ωB97M-V/SMD//B3LYP-D4 gives the breaking of the Ti-O bond in a cluster model of TiO2, Ti(OH)2F-OTi(OH)3, on reaction with H3PO4 in the aqueous phase (3 further explicit waters, etchant at 1 mol/L, a path on which the metal first binds the new group) (remark: this method missed its lab check; the vibrations don't confirm a saddle; includes the metal's uptake of water; the metal may hold too few waters; forms with a further bridge, which can be much lower, were left out) a relative electronic energy of TS3 (Ti-O scission, separated reactants set to zero) of -99.1 kJ/mol.
ωB97M-V/SMD//B3LYP-D4 gives Si-O bond cleavage in SiF3-OH by H3PO4 in aqueous solution (3 further explicit waters, etchant at 1 mol/L, associative path) (remark: this method missed its lab check; no saddle was found, so a constrained structure stands in for it) a relative electronic energy of TS3 (Si-O scission, separated reactants set to zero) of -20.9 kJ/mol.